Crystal & Space group & Case & Theory & Remark & Result \\
\hline
Ti4Cu9Ag3 & Pm-3m & - & GGA-PBEsol & - & density of states within about 0.4 eV of the Fermi level 0.690 states/eV per atom \\
TaSn3SSe7 & P3m1 & substitutional Nb on the Ta site (Nb_Ta), 1 in 4 & r2SCAN+SOC & - & density of states within about 0.4 eV of the Fermi level 0.200 states/eV per atom \\
D019 Fe3Ga & P63/mmc & substitutional Ag on the Ga site (Ag_Ga), 1 in 6 & r²SCAN & - & density of states within about 0.4 eV of the Fermi level 0.608 states/eV per atom; spin polarisation near the Fermi level -48.15 %; net spin moment of the cell 43.63 μB; largest spin moment on one atom 2.546 μB \\
Cu2GeS3 & Cm & - & GGA-PBEsol & - & density of states within about 0.4 eV of the Fermi level 0.137 states/eV per atom \\
Y2MnS4 & Cmc21 & O substituting for S (site 4 of 4), 1 in 16 & GGA-PBEsol & not the ground state; doubtful: the moment doesn't fit the electron count, so bands are partly filled on this k-mesh & density of states within about 0.4 eV of the Fermi level 0.190 states/eV per atom; spin polarisation near the Fermi level 77.09 %; net spin moment of the cell 19.8 μB; largest spin moment on one atom 4.232 μB \\
beta′-Mg9Si5 & - & substitutional Ir on the Si site (Ir_Si) (site 1 of 3), 1 in 10 & TM & - & density of states within about 0.4 eV of the Fermi level 0.271 states/eV per atom \\
TiCuGeSi & P4/nmm & neutral Cu-on-Si antisite defect (Cu_Si), 32-atom cell & HSE & - & density of states within about 0.4 eV of the Fermi level 0.377 states/eV per atom \\
Pd7Cu4In & P-1 & neutral Pd-on-Cu antisite defect (Pd_Cu) (next to 3 Cu and 9 Pd), 24-atom cell & HSE & doubtful: the average over energy may be far from the value at the Fermi level itself, and can even change the other way & density of states within about 0.4 eV of the Fermi level 0.317 states/eV per atom \\
ScNbP & Pnma & - & GGA-PBEsol & - & density of states within about 0.4 eV of the Fermi level 0.498 states/eV per atom \\
Pd2CuIn & P3m1 & substitutional Li on the Pd site (Li_Pd) (next to 3 In and 9 Pd), 5.56% Li & GGA-PBEsol & - & density of states within about 0.4 eV of the Fermi level 0.535 states/eV per atom \\
ScTi5N6 & C2/m & substitutional S on the N site (S_N) (site 2 of 2), 1 in 24 & GGA-PBEsol & - & density of states within about 0.4 eV of the Fermi level 0.385 states/eV per atom \\
Ta15Ru & Pm-3m & neutral Ru-on-Ta antisite defect (Ru_Ta) (site 4 of 4), 32-atom cell & TM & - & density of states within about 0.4 eV of the Fermi level 1.092 states/eV per atom \\
Ta2Nb2W7Mo & P3m1 & neutral W vacancy (next to 4 Ta and 4 W), 36-atom cell & AM05 & - & density of states within about 0.4 eV of the Fermi level 0.593 states/eV per atom \\
YScRhPt & P4mm & neutral vacant Pt site (Va_Pt), 32-atom cell & optB86b-vdW & - & density of states within about 0.4 eV of the Fermi level 0.566 states/eV per atom \\
BaPd3Ge & Imma & substitutional Au on the Pd site (Au_Pd) (site 2 of 2), 1 in 18 & optB88-vdW & - & density of states within about 0.4 eV of the Fermi level 0.422 states/eV per atom \\
PdAl2 & Fm-3m & - & GGA-PBEsol & - & density of states within about 0.4 eV of the Fermi level 0.396 states/eV per atom \\